DFT results

bare amorphous HfO2, top Hf atom (originally bonded to 5 O) carrying 1 hfac (the surface has 1 H on its O atoms), 1.19 nm² cell / r2SCAN+rVV10 (remark: one patch of a glass that a learned potential made) / QTAIM charge of the Hf atom 2.74 e / total ligand charge by Bader partitioning -0.77 e / Hf atom outward displacement 0.11 Å / bond length from the Hf atom to its nearest bonded surface atom 2.04 Å / CN of Hf to the surface (remaining bonds, excluding ligands) 5
amorphous HfF4, top Hf atom (originally bonded to 6 F) carrying 2 Cl (the surface has 2 F fewer), 1.39 nm² cell / r2SCAN+rVV10 (remark: one site of one small amorphous model) / QTAIM charge of the Hf atom 2.71 e / total ligand charge by Bader partitioning -1.18 e / Hf atom outward displacement 0.02 Å / bond length from the Hf atom to its nearest bonded surface atom 2.05 Å / CN of Hf to the surface (remaining bonds, excluding ligands) 4
m-HfO2(-111), clean surface, top Hf atom (originally bonded to 6 O) carrying 1 Me2amd (the surface has 1 H on its O atoms; Me2amd = N,N'-dimethylacetamidinate), 1.31 nm^2 surface supercell / r2SCAN+rVV10 / QTAIM charge of the Hf atom 2.74 e / total ligand charge by Bader partitioning -0.63 e / Hf atom outward displacement 0.07 Å / bond length from the Hf atom to its nearest bonded surface atom 2.11 Å / CN of Hf to the surface (remaining bonds, excluding ligands) 6
Hf adsorbed on free-standing monolayer 1T-SnS2 / hybrid DFT (HSE06) (remark: the same atoms are lower as another defect; such sites, shapes and spins missed their lab check) / Bader partial charge on the Hf atom, cell charge -2 1.90 e
non-crystalline HfOF2, top Hf atom (originally bonded to 6 F) carrying 4 hfac (the surface has 4 F fewer), 1.39 nm^2 surface supercell / r2SCAN+rVV10 (remark: a state may be metastable; crowded by its periodic images; one site of one small amorphous model) / QTAIM charge of the Hf atom 2.85 e / total ligand charge by Bader partitioning -2.82 e / Hf atom outward displacement 2.64 Å / bond length from the Hf atom to its nearest bonded surface atom 2.11 Å / CN of Hf to the surface (remaining bonds, excluding ligands) 1
InP (indium phosphide), Hf_In center / r2SCAN+rVV10 / Q_Bader(Hf), q = +1 1.94 e
anatase TiO2 (space group I41/amd), Hf on Ti's site / DFT (r2SCAN) / Q_Bader(Hf), q = 0 2.71 e
HfF4 surface with (100) orientation, top Hf atom (originally bonded to 6 F) carrying 4 OCH3 (the surface has 4 F fewer), 1.52 nm^2 surface supercell / r2SCAN+rVV10 (remark: a state may be metastable) / QTAIM charge of the Hf atom 2.77 e / total ligand charge by Bader partitioning -2.45 e / Hf atom outward displacement 0.17 Å / bond length from the Hf atom to its nearest bonded surface atom 2.16 Å / CN of Hf to the surface (remaining bonds, excluding ligands) 3
InAl7N8 (space group Cm), Hf on In's site, an ordered alloy / DFT (r2SCAN) / Q_Bader(Hf), q = +1 2.33 e
macedonite (PTO), Hf_Pb center / DFT (r2SCAN) / Q_Bader(Hf), q = +2 2.77 e
cubic cadmium sulphide (space group F-43m), Hf_Cd center / DFT (r2SCAN) / Q_Bader(Hf), q = +2 2.20 e
4H-SiC (space group P63mc), Hf on Si's site, on the 2a site with 4 C neighbours at a mean 1.88 Å / DFT (r2SCAN) / Q_Bader(Hf), q = 0 2.10 e
α-arsenic tritelluride, Hf_As center, at the 4i position with 6 Te nearest neighbours at 2.87 Å on average / r2SCAN+rVV10 / Q_Bader(Hf), q = +1 1.80 e
monoclinic zirconium dioxide, Hf_Zr center / DFT (r2SCAN) (remark: this charge state isn't settled) / Q_Bader(Hf), q = +2 2.71 e
ScAl7N8 (space group Cm), Hf on Sc's site, an ordered alloy / DFT (r2SCAN) / Q_Bader(Hf), q = +1 2.33 e
an adatom of Hf on free-standing monolayer 2H-MoS2 / hybrid DFT (HSE06) (remark: the same atoms are lower as another defect; such sites, shapes and spins missed their lab check) / Bader partial charge on the Hf atom, cell charge +1 1.25 e / spin magnetic moment per supercell, charge state 0 0.0 μB / minimum Hf–S distance for defect charge 0 2.36 Å / h_Hf above the outer atomic plane (q = 0) 0.50 Å / Bader partial charge on the Hf atom, cell charge 0 1.72 e / spin magnetic moment per supercell, charge state -1 1 μB